Calculated properties

r2SCAN+rVV10 gives Mo4S5Se3 (space group Pm) (Pm order with 55% unlike pairs) (remark: doubtful: it includes the strain energy of another functional's geometry) an energy per atom referenced to the Pm-ordered phase with 50% unlike pairs of -1.060 meV atom⁻¹.
LDA predicts that monoclinic Sn4S5Se3 (space group No. 6) (Pm ordering, 54% unlike pairs) (remark: doubtful: it includes the strain energy of another functional's geometry) has an energy per atom referenced to the Pm-ordered phase with 50% unlike pairs of -0.143 meV atom⁻¹.